Simulation summary

Calculations on GaBP2 in R3m with r²SCAN yield a mass density of 3.73 g/cm3, an energy above the lowest-energy combination of other phases of 275 meV/atom and a cohesive energy of the solid of 4.18 eV atom⁻¹.

With r²SCAN, we obtain for Rh2Se3 in R-3c, #167 a V/N of 19 Å^3/atom.

With r2SCAN+rVV10, we obtain for ordered InSe0.5S0.5 in C2, #5 an electron density-of-states effective mass of 0.26 mₑ, a smallest principal value of the conduction-band effective mass tensor of 0.16 mₑ, an electron effective mass in the heaviest direction of 0.33 mₑ, a vertical energy gap from the conduction band edge to the next band up of 0.17 eV, a DOS effective mass md* for holes of 1.40 mₑ and a mh* along the lightest direction of 0.25 mₑ.

Calculations on KMoO3F in P-6m2, #187 with HSE06 yield a V/N of 24 Å^3/atom.

Calculations on Pd5InBr in P4/mmm with PBEsol yield a magnetic moment of 0.0 μB/atom.

With PBEsol, we obtain for Mg2Hg2Al in P3, #143 a mass density of 7.94 g/cm3 and an electronic density of states at the Fermi level N(EF) of 0.36 per eV per atom.

Calculations on SmInSe2 in R-3m, #166 with r2SCAN+rVV10 (remark: 4f moments left out) yield a magnetic moment of 0.0 μB/atom.

Calculations on LiCaSb in Pnma, #62 with DD-RSH-CAM with spin-orbit coupling yield a theoretical Eg^dir − Eg (DD-RSH-CAM) of 0.00 eV.

Calculations on La2WO6 in P212121, #19 with r²SCAN (remark: without LO-TO splitting) yield a top zone-centre optical mode of 817 1/cm.

With r²SCAN, we obtain for Rb5Lu3F14 in P4/mnc, #128 a magnetic moment of 0.0 μB/atom.

With r2SCAN+D4, we obtain for Zr3Te4 in P2/m, #10 a V/N of 28 Å^3/atom.

With r²SCAN, we obtain for MgPtF6 in R-3, #148 a V/N of 12 Å^3/atom.

With r²SCAN, we obtain for NaNO3 in Cc, #9 an optical dielectric constant of 2.13, a lowest zone-centre optical mode frequency of 70 1/cm, a highest Γ-point phonon frequency including LO–TO splitting of 1492 1/cm and an average polar-mode frequency ⟨ω⟩ of 118 1/cm.

With r²SCAN, we obtain for ScGeS in P4/nmm, #129 a ΔHf of -1.3 eV atom⁻¹.

Calculations on Ti3VC4 in Pm-3m, #221 with r²SCAN yield a lowest principal value of ρe-ph at 300 K from the r2SCAN functional of 29.54 μΩ-cm, a maximum-to-minimum directional resistivity ratio from the r²SCAN functional of 1, a r2SCAN electron-phonon resistivity at 77 K in the Ziman approximation of 2.46 μΩ-cm, a temperature coefficient of the phonon-limited resistivity at 300 K of 0.45 % per K, a τ_Drude (300 K, r2SCAN) of 8.4 fs and a Drude plasma frequency calculated with r2SCAN of 4.45 eV.

With r2SCAN+rVV10, we obtain for Sb2TeI in R-3m, #166 a mass density of 5.88 g/cm3, an energy above the lowest-energy combination of other phases of 17 meV/atom, a cohesive energy of the solid of 2.57 eV atom⁻¹ and an electronic density of states at the Fermi level N(EF) of 0.01 per eV per atom.

With r²SCAN, we obtain for Sr2Pd2SiP in P-6m2 a maximum on-site magnetic moment of 0.05 μB, a magnetisation μ0M of 0.02 T, an absolute spin polarisation at the Fermi level of 1 % and an energy of the lowest non-ferromagnetic order relative to the ferromagnetic state of 5 meV per magnetic atom.

With r2SCAN, from the optical spectrum, we obtain for BaCu2Si2 in I4/mmm a free-carrier plasma energy of 5.36 eV.

Calculations on CsLuF4 in P21/c, #14 with HSE06 yield a theoretical energy band gap of 8.1 eV.

With r²SCAN, we obtain for HoIn3 in Pm-3m, #221 a ΔHf of -0.5 eV atom⁻¹.

With r²SCAN, we obtain for LiCaCu2P2 in P-3m1, #164 a ΔHf of -0.7 eV atom⁻¹.

With r²SCAN, we obtain for CsSnCl3 in R3m, #160 a high-frequency dielectric constant ε∞ (r2SCAN) of 4.51.

With r2SCAN+rVV10, we obtain for Mg3TaON3 in Cm, #8 a magnetic moment of 0.0 μB/atom.

With r2SCAN, of the electrons alone, at long wavelengths, we obtain for Ca3Mg2P8 in C2/m, #12 a birefringence of 0.195 and a refractive index n of 3.041.